First-principles data

alpha-GeTe, yttrium substituting for germanium (YGe), growth conditions chosen to minimise the dopant's formation energy, chemical potentials of -4.11 eV (Y) and 0 eV (Ge) referenced to the elements
functional: r²SCAN+rVV10 with HSE06 band edges + a hydrogenic model with r²SCAN's band mass
remark: not checked against measurements
defect formation energy of the 0 charge state for EF at the valence band edge: 1.44 eV